Computed values

According to r2SCAN, from the Fermi surface, Ba3Ag2Ge2Te (space group R-3m) has a ⟨ħω_p⟩ of 2.80 eV.
According to an optimally tuned hybrid with spin-orbit coupling, CsBeVO4 (space group F-43m) has a computed Eg of 5.98 eV.
According to DFT-r2SCAN, PbF2 (space group P63mc) has a magnetic moment per atom of 0.00 μB/atom.
According to DFT-r2SCAN, LaPtSi (space group P63/mmc) has a formation energy with respect to competing phases of 30 meV atom⁻¹ and a total DOS at the Fermi energy of 0.81 per eV per atom.
At the r2SCAN+rVV10 level, LaCuTe2 (space group P3m1) (remark: without LO-TO splitting) shows a highest phonon wavenumber at q = 0 (without LO–TO splitting) of 163 1/cm.
At the r2SCAN+D4 level, LuOI (lutetium oxyiodide) (space group P4/nmm) shows a total (electronic + ionic) dielectric constant of 13.6.
According to isotropic Eliashberg theory in PBEsol, Zr2PdH2 (space group I4/mmm) has a superconducting critical temperature Tc from the isotropic Eliashberg equations of 2.3 K.
At the r2SCAN+rVV10 level, chalcopyrite lithium indium telluride shows a lowest zone-center optical phonon frequency of 43 1/cm and a max. Gamma-point phonon frequency (incl. LO/TO splitting) of 334 1/cm.
At the DFT-r2SCAN level, Bi2SCl (space group R-3m) (temperature: 300) shows a thermopower of the undoped material at 300 K agreed on by both scattering models of 20 μV K⁻¹.
At the r2SCAN+rVV10 level, ZnSc2S4 (space group Fd-3m) shows a volume of 20.4 Å^3/atom.
At the r2SCAN+rVV10 level, CaZrB2O6 (space group C2/m) shows a magnetic moment per atom of 0.00 μB/atom.
According to r2SCAN+rVV10, SrSeO3 (space group P21/m) has a maximum phonon frequency ω_max at the Gamma point (no NAC) of 812 1/cm, a Raman shift of the strongest line from 700 to 1400 cm⁻¹ of 740 1/cm, a scattering efficiency S of the strongest band at Raman shifts from 700 to 1400 cm⁻¹ of 296.3 10⁻⁹ per cm and steradian, a total Raman efficiency S_tot in the 700–1400 cm⁻¹ window without LO lines of 612.0 10⁻⁹ per cm and steradian and an area of the dominant Raman band in the 700–1400 cm⁻¹ window normalised to the whole-spectrum area of 38 %.